First-principles data

Calculations on H2O adsorbed on a full inhibitor layer of trimethoxy(propyl)silane (bound by Si(nPr)(OMe)3 + H* → SiC5H13O2* + CH4O; 2.8 per nm²) on a-SiO₂ with an OH site density of 4.1 sites/nm² (1.45 nm² surface unit cell) with ωB97M-V//r2SCAN+rVV10 (remark: r2SCAN+rVV10 missed its lab check on layers' densities and losses; one patch of a glass that a learned potential made; the slab has a lower form) yield an energy of molecular adsorption, with negative values meaning bound of -0.42 eV. Calculations on Sn-doped wurtzite ZnO with Sn on 4.17% of cation sites and charge-compensating vacancies on 4.17% of cation sites (fully relaxed Zn₄₄Sn₂O₄₈ supercell, one special quasi-random structure) with HSE06 (remark: not checked against measurements) yield an a lattice parameter of 3.273 Å and a c lattice parameter of 5.202 Å. Calculations on BH adsorbed on Co(0001) (0.85 nm² surface supercell) with rev-vdW-DF2 (remark: lies above a mixture of thinner and denser layers in rev-vdW-DF2) yield a WF at 9.4 per nm² of 5.34 eV, a mean net charge per adsorbate from Bader analysis, coverage 9.4 per nm² of -0.05 e, a WF at 16.5 per nm² of 5.56 eV and a mean net charge per adsorbate from Bader analysis, coverage 16.5 per nm² of 0.10 e. Calculations on gaseous CoF2(OH) (name: difluoro(hydroxo)cobalt) with r2SCAN-D4//ωB97X-D3(BJ) (remark: not checked against measurements) yield a vertical IP of 11.32 eV, a vertical electron affinity (VEA) of 2.26 eV, an EA_ad of 2.65 eV and an anion vertical detachment energy of 3.16 eV. With r2SCAN+rVV10 with HSE06 band edges, we obtain for C on S's site in 1T-HfS2 in P-3m1 an E(2+/+) - E_VBM of 0.57 eV, an E_CBM - E(2+/+) of 1.28 eV, an E(+/2-) - E_VBM of 0.73 eV and an E_CBM - E(+/2-) of 1.13 eV. With ωB97X-D3(BJ), we obtain for gaseous SeCl(NEtMe)⁺ (doublet, cation of: chloro(ethylmethylamido)selenium) (remark: the ion is at best metastable) an internuclear separation R(Se–Cl) of 2.095 Å, an internuclear separation R(Se–N) of 1.772 Å and a Cl–Se–N interatomic angle of 102 deg. Calculations on a vacancy of Ga next to a vacancy of P in zinc-blende GaP in F-43m (charge +2, spin 1, about Cs symmetry, nucleus: P with 4 Ga at 2.36 to 2.38 Å, 6.61 Å from the atom with the most spin, mean of 2 alike) with HSE06 (remark: the isotropic part lacks core polarization) yield an isotropic ³¹P hyperfine coupling constant of 12.2 MHz and a dipolar ³¹P hyperfine coupling T (A∥ = A_iso + 2T) of 8.33 MHz. Calculations on gaseous InF2 (name: indium difluoride) with B2GP-PLYP-D3(BJ)//ωB97X-D3(BJ) (remark: not checked against measurements) yield a vertical IP of 10.13 eV, an ionization energy (adiabatic) of 9.05 eV, a vertical electron affinity (VEA) of 2.78 eV, an EA_ad of 3.21 eV and an anion vertical detachment energy of 3.56 eV. Calculations on the aqueous cleavage of the Ga-P bond of Ga(OH)2(H2O)-PH2 (a cluster model of GaP) by acid hydrolysis with H3O⁺ (2 further explicit waters, etchant at 1 mol/L, hydrolysis) with PBE0-D3(BJ)/SMD//B3LYP-D4 (remark: this method missed its lab check; the metal has fewer neighbors than in many solids, so may react far more easily than its film; the metal may hold too few waters; ωB97M-V's barriers on metals are below measured ones) yield a ΔG‡ at 25 °C (maximum rise in G from the reactants or any prior minimum) of 58.7 kJ/mol and a lg(k/s⁻¹) per bond from Eyring theory at 25 °C and c(etchant) = 1 mol/L of 2.5. With transition-state theory on optB88-vdW//r2SCAN+rVV10, we obtain for the reaction [C4H9S]* + Hf(NMe2)4 → NMe2* + [C4H9S]Hf(NMe2)3 (Hf(NMe2)4 = tetrakis(dimethylamido)hafnium) at a full inhibitor layer of butanethiol (bound by BuSH + OH* → C4H9S* + H2O; 3.1 per nm²) on a-Ta₂O₅ with an OH site density of 4.7 sites/nm² (surface cell area 1.27 nm², p = 10 Pa) (remark: not checked against measurements; no saddle was found; one patch of a glass that a learned potential made; the adsorbed product is only the whole precursor, with a bridging ligand; the products lie above the transition state; the slab has a lower form; with estimated vibrations) a log10 of the site-normalized net reaction rate in s⁻¹ at 150 °C, with competing channels neglected of 3.0, a log10 of the site-normalized net reaction rate in s⁻¹ at 250 °C, with competing channels neglected of 3.0 and a log10 of the site-normalized net reaction rate in s⁻¹ at 350 °C, with competing channels neglected of 3.1. Calculations on wurtzite AlN with B on 12.5% of the cation sites and La on 12.5% of the cation sites (stress-free, one quasi-random Al36B6La6N48 cell, single domain) with GGA-PBEsol (remark: the same calculation in r2SCAN+rVV10 missed its lab check; uncertain, as one strain is very soft) yield a piezoelectric strain constant d33 of 9.5 pm/V, a piezoelectric strain constant d31 of -3.8 pm/V and a piezoelectric strain constant d15 of -10.2 pm/V. With LAK with a full core hole on r2SCAN geometries, we obtain for an O atom (neighbours Ga at 1.90 Å (which has 5 O), In at 2.12 Å (6 O), In at 2.22 Å (6 O), Zn at 2.27 Å (5 O)) in amorphous mixed oxide of indium, gallium and zinc in the atomic proportions 4:1:1 (quench 4, defect-free, rearranged to lower energy, 1 eV broadening, energies calibrated to expt. ZnO peak) (remark: such values missed their lab check; a learned potential made the glass) an E_onset (O K-edge, σ = 0.25 Mb) of 531.93 eV, a center of gravity of the O K-edge absorption from 528 to 548 eV of 538.21 eV, a photon energy of the 1st of 2 absorption maxima at the oxygen K edge of 534.2 eV and a position of the 2nd of 2 oxygen K-edge absorption peaks of 539.4 eV.